Calculated properties

a single Ta adatom on Mo(211) by r2SCAN+rVV10 (remark: the slab's magnetism may be an artefact) → distance to the nearest Mo atom (at its lowest site) 2.49 Å, height above the clean surface's outermost atom (at its lowest site) 1.16 Å, Bader charge (at its lowest site) 0.21 e, magnitude of its Hirshfeld spin moment (at its lowest site) 0.00 μB
isolated O adatom on clean β-Mo2N(001) by rev-vdW-DF2 → distance to the nearest Mo atom (at the easiest hop's saddle) 1.77 Å, height above the clean surface's outermost atom (at the easiest hop's saddle) 1.37 Å, Bader charge (at the easiest hop's saddle) -0.91 e, magnitude of its Hirshfeld spin moment (at the easiest hop's saddle) 0.00 μB